melt-quenched amorphous InGaZnO4 (quench rate 270 K/ps), Ga atom (bonded to 4 O; 3.98 Å from the defect) at interstitial H (charge -1; as H on metal; nearest metals Ga at 1.7 Å, Zn at 1.8 Å, Zn at 2.6 Å, In at 3.0 Å and Ga at 3.1 Å); r²SCAN (remark: such values missed their lab check; a learned potential made the glass; usually not the lowest form at this charge); ⁷¹Ga quadrupolar coupling constant C_Q: 34.5 MHz; η (EFG): 0.23
Ga2O3 in the amorphous phase, Ga atom (neighbours O at 1.86, 1.92 and 1.94 Å; H at 1.54 Å; nearest metal Ga at 3.16 Å; 1.54 Å from the defect) at an O vacancy holding one H (charge +1; as H on metal; the missing O was bonded to 3 Ga; nearest metals Ga at 1.7 Å, Ga at 2.5 Å, Ga at 2.6 Å, Ga at 3.6 Å and Ga at 3.6 Å); LAK on r2SCAN geometries (remark: such values missed their lab check; a learned potential made the glass; includes a lasting rearrangement of the glass); ⁷¹Ga quadrupolar coupling constant C_Q: -30.4 MHz; η (EFG): 0.53